We ran PBEsol ΔSCF on r2SCAN+rVV10 geometries on a C atom (in CH3; bonded to 3 H, and to 2 Ru of the surface) of reacted SiHMe3 (split into C2H6Si (on Ru), H (on Ru) and CH3 (on Ru)) on bare RuAl(110) (coverage 1.00 per nm²) (remark: not checked against measurements; other products may be lower) and found that its core-level C 1s binding-energy shift (relative to C bonded to 3 H and Si in gaseous SiHMe3, after adding the adsorbate-free surface's work function) is -1.29 eV.
We ran r2SCAN+rVV10 on amorphous HfO2 with 6.7 OH per nm², after replacing 3.3 OH per nm² by F (1.20 nm² cell) (remark: a rebuilt layer, which a real surface needn't reach; one patch of a glass that a learned potential made) and found that its mean Bader charge before the modification (surface Hf bonded to 2 F of the added atoms) is 2.74 e, its mean Bader charge after the modification (surface Hf bonded to 2 F of the added atoms) is 2.78 e, its mean length of the intact back bonds to O before the modification (surface Hf bonded to 2 F of the added atoms) is 2.099 Å and its mean length of the intact back bonds to O after the modification (surface Hf bonded to 2 F of the added atoms) is 2.093 Å.
When the formation of MoH2Br4 from MoBr4 and H2 by gas-phase oxidative addition is calculated with ωB97X-D3(BJ), the Hirshfeld charge on the Mo in the first reactant is 0.49 e, the H-H distance (reacting bond in the second reactant) is 0.76 Å and the H-H Mayer bond order (reacting bond in the second reactant) is 1.00.
We ran RPBE on F segregated to the Σ75 (3 -4 0)/(2 -11 10) asymmetric grain boundary (52.2°) in fcc Rh (lowest-energy configuration from the search, coverage 3.69 nm⁻²) (remark: not checked against measurements; the solute changed the boundary's structure) and found that its segregation energy from its most stable site in bulk Rh (negative if bound) (mean per solute atom) is -2.09 eV.
When the gas-phase ion-pair formation e⁻ + GeMe(CF3) → GeMe⁺ + CF3⁻ + e⁻ is calculated with CCSD(T)//ωB97X-D3(BJ) (remark: not checked against measurements), the thermochemical threshold energy at 0 K is 8.07 eV.
When the aqueous cleavage of the Si-O bond of Si(NH2)(OH)2-OSiH3 (a cluster model of silicon oxynitride) by water (3 further explicit waters, in pure water, associative path) is calculated with DLPNO-CCSD(T)/CBS//B3LYP-D4 plus ωB97M-V/SMD solvation (remark: this method missed its lab check), the Gibbs energy of the reactant complex relative to the separated reactants (25 °C) is 11.8 kJ/mol, the Gibbs energy of the first transition state relative to the separated reactants (Si-O forms and 2 H transfers, 25 °C) is 63.0 kJ/mol, the Gibbs energy of the intermediate relative to the separated reactants (adduct, 25 °C) is -8.7 kJ/mol, the Gibbs energy of the second transition state relative to the separated reactants (Si-O breaks, 25 °C) is 67.6 kJ/mol and the Gibbs energy of the product complex relative to the separated reactants (25 °C) is 13.5 kJ/mol.
When F substituting for O in α-alumina (lowest-energy configuration for each charge state) is calculated with DD-r2SCAN (remark: not checked against measurements), the relaxation volume (charge -1, Fermi level at the valence band top) is 7.2 Å³, the relaxation volume (charge -1, Fermi level at the conduction band bottom) is -0.8 Å³, the slope of the formation energy with tensile biaxial strain in the (001) plane (charge -1, Fermi level at the valence band top) is -339 meV/%, the slope of the formation energy with tensile strain under uniaxial stress along [100] (charge -1, Fermi level at the valence band top, minimum over orientations) is -178 meV/% and the slope of the formation energy with tensile strain under uniaxial stress along [100] (charge -1, Fermi level at the valence band top, maximum over orientations) is -65 meV/%.
When a Si dangling bond backed by two Si and one Ge near the interface of the HfO2/SiO2 stack on Si0.75Ge0.25(001) strained to Si (0.4 Å into the Si0.75Ge0.25 from interface 1, the upper (001) face of Si0.75Ge0.25 against SiO2, total charge 0, reaction: among the atoms of Si• + HF, a step that breaks Ge-Si, Hf-F and O-H and forms Si-F and Si-H) is calculated with HISS (remark: one path at one site in one model; not checked against measurements), the energy of the initial state relative to the neutral dangling bond alone and HF in the gas is -1.90 eV, the energy of the final state relative to the neutral dangling bond alone and HF in the gas is -0.90 eV and the reaction energy from separated reactants to separated products is 0.16 eV.